{"compound": "lithium manganese antimonide (LiMnSb)", "space_group": "No. 129", "system": "neutral interstitial antimony, 24-atom cell, from the pure elements", "method": "optB88-vdW", "remark": "doubtful: it includes the strain energy of another functional's geometry", "formation energy [eV]": 0.94}
{"compound": "Ge3Si7C2", "space_group": "No. 156", "system": "neutral germanium-on-silicon antisite (site 1 of 7), 36-atom cell, from the pure elements", "method": "DFT-r2SCAN", "formation energy [eV]": 0.17}
{"compound": "Sc2PtPd intermetallic", "space_group": "No. 225", "system": "neutral palladium-on-scandium antisite, 32-atom cell, from the pure elements", "method": "DFT-PBEsol", "formation energy [eV]": 0.62}
{"compound": "sodium cadmium gallium oxide (NaCd2GaO4)", "space_group": "No. 121", "system": "neutral sodium-site vacancy, 40-atom cell, from the pure elements", "method": "DFT (LDA)", "remark": "doubtful: it includes the strain energy of another functional's geometry", "formation energy [eV]": 4.62}
{"compound": "Nb2CrFe3 intermetallic", "space_group": "No. 166", "system": "neutral iron-site vacancy, 24-atom cell, from the pure elements", "method": "DFT-r2SCAN", "remark": "doubtful: the cells may be in different spin or electronic states, so their differences needn't come from the stated change", "formation energy [eV]": -0.57}
{"compound": "copper indium gallium oxide (CuInGa4O8)", "space_group": "No. 216", "system": "neutral gallium-site vacancy, 28-atom cell, from the pure elements", "method": "r2SCAN+rVV10", "remark": "doubtful: it includes the strain energy of another functional's geometry", "formation energy [eV]": 5.18}
{"compound": "Sc2AgGa", "space_group": "Fm-3m", "system": "neutral C interstitial, 32-atom cell, from the pure elements", "method": "DFT-r2SCAN", "formation energy [eV]": 0.25}
{"compound": "Al5P4As", "space_group": "No. 8", "system": "neutral aluminum-site vacancy (site 1 of 5), 50-atom cell, from the pure elements", "method": "r2SCAN+D4", "remark": "doubtful: the run may have ended in a false, metastable or unconverged electronic or spin state", "formation energy [eV]": 5.12}
{"compound": "BaLa2FeS5", "space_group": "I4/mcm", "system": "neutral Ba vacancy, 36-atom cell, from the pure elements", "method": "vdW-DF2", "remark": "doubtful: it includes the strain energy of another functional's geometry", "formation energy [eV]": 5.26}
{"compound": "pyrochlore gadolinium iridate", "system": "neutral interstitial oxygen, 44-atom cell, from the pure elements", "method": "DFT-HSE06", "remark": "doubtful: it includes the strain energy of another functional's geometry", "formation energy [eV]": 2.29}
{"compound": "cadmium zinc sulfide (Cd3ZnS4)", "space_group": "No. 38", "system": "neutral interstitial zinc, 32-atom cell, from the pure elements", "method": "r2SCAN+SOC", "remark": "doubtful: it includes the strain energy of another functional's geometry", "formation energy [eV]": 2.44}
{"compound": "lutetium rhodium germanide (Lu4Rh7Ge6)", "space_group": "No. 229", "system": "neutral interstitial rhodium, 34-atom cell, from the pure elements", "method": "DFT-PBEsol", "formation energy [eV]": 2.79}
{"compound": "ZrIr intermetallic", "space_group": "No. 11", "system": "neutral iridium-on-zirconium antisite (14-fold site), 32-atom cell, Ir-rich", "method": "DFT-PBEsol", "formation energy [eV]": 0.66}
{"compound": "lanthanum tantalum oxide (La6TaO12)", "space_group": "No. 148", "system": "neutral oxygen-site vacancy (next to 4 La), 38-atom cell, from the pure elements", "method": "DFT-HSE06", "remark": "doubtful: it includes the strain energy of another functional's geometry", "formation energy [eV]": -2.00}
{"compound": "zirconium titanium nitride (ZrTiN2)", "space_group": "No. 141", "system": "neutral nitrogen-site vacancy, 32-atom cell, from the pure elements", "method": "MS-B86bl", "remark": "doubtful: it includes the strain energy of another functional's geometry", "formation energy [eV]": 2.61}
{"compound": "YScCTe", "space_group": "No. 186", "system": "neutral interstitial carbon, 32-atom cell, from the pure elements", "method": "LAK", "remark": "doubtful: it includes the strain energy of another functional's geometry", "formation energy [eV]": 0.69}